Simulation summary

| Compound | Case | Functional | Remark | Δμ_⊥ per cell (initial surface → adsorbed products, outward positive) [e Å] |
|---|---|---|---|---|
| amorphous SiO₂ with a surface OH density of 4.1 nm⁻² | etch step (*O)3SiF + CF2(g) → (*O)2SiF-CF2-*O (CF2 inserting into the Si-O back bond), at a site with one Si that starts bonded to F at 1.58, O at 1.60, O at 1.61 and O at 1.63 Å, whose 1.60 Å bond breaks, 1.45 nm² cell | r²SCAN+rVV10 | one patch of a glass that a learned potential made; one site of one small amorphous model; the reference surface relaxed to a lower form; the surface is metastable, as it has a lower form | 0.17 |